formula; case; theory; remark; log10 of the reaction probability per collision from the gas (300 °C, if the layer doesn't block it)
dissociation step *Ru(CO)₅ → *Ru(CO)₄ + *CO on O/Ru(0001) with 5.0 O atoms per nm² already on the surface; 1.59 nm² of surface per periodic cell; harmonic transition-state theory on RPBE//rev-vdW-DF2; may be too fast, as any rise to the separated fragments isn't counted; 0.0